First-principles data

According to PET-OMat-S (machine-learned potential), Cd7Pb (space group P4/mmm) has a C44 of 3.19 GPa, an isotropic Poisson ratio (VRH) of 0.450, a longitudinal wave velocity of the polycrystalline aggregate of 2.200 km s⁻¹, a transverse elastic wave velocity in the polycrystal of 0.662 km s⁻¹ and a ΘD (elastic) of 77.52 K.

At the DFT (r2SCAN) level, Nb3Ta2P5 (space group C2/m) shows a formation energy from the elements of -0.64 eV/atom.

According to DFT (PBEsol), HgPbSeTe (space group P4/mmm) has a cell volume per atom of 28.3 Å³ per atom.

According to PET-OMat-S (machine-learned potential), Sn6CuAu2Pt3 (space group P-3m1) has a lowest ω_opt(Γ) (< 0 if imaginary) of 28.78 1/cm.

At the DFT (PBEsol) level, Nb3Ag (space group Pm-3m) shows a lowest ω_opt(Γ) (< 0 if imaginary) of 142.8 1/cm.

According to DFT (PBEsol), GeSb2Te4 (space group R-3m) (-1% biaxial strain in the (0001) plane) (remark: doubtful) has a density of states within about 0.2 eV of the Fermi energy of 0.333 states/eV per atom.

At the GW (G₀W₀@PBE) level, Hg2ClI (space group I4mm) (+3% uniaxial strain along [110]) shows a theoretical direct band gap of 3.714 eV.

At the HSE06@PBE level, Sn3HfO8 (space group Cmmm) shows a theoretical energy gap of 2.45 eV.